Computed values

formula, space group, method, remark, estimated Vickers hardness (empirical correlation) [GPa], longitudinal sound velocity vl (polycrystalline) [km s⁻¹], polycrystalline shear wave velocity [km s⁻¹], θD^el [K]
Al6Sb5P, Cm, PBE, -, 4.681, 4.931, 2.819, 305.5
indium aluminum gallium nitride In3AlGa2N6, P31m, r2SCAN, -, 11.60, 6.537, 3.518, 493.9
Ge5C3, P-43m, revPBE, doubtful, 13.26, 6.498, 3.991, 531.4
Si5C3, P-43m, PET-OMAD-S (machine-learned potential), -, 16.12, 10.15, 6.039, 857.5